With HSE06, we obtain for a regular O atom (as a self-trapping site) near the interface of amorphous HfO2 on amorphous InGaZn4O7 (2.3 Å into the amorphous InGaZn4O7 from interface 1, at a site bonded to 1 Ga + 1 In + 1 Zn) (remark: one site in one model; shallow levels aren't counted) a stable charge state q for any EF in the a-InGaZn4O7 gap of 0.00 e.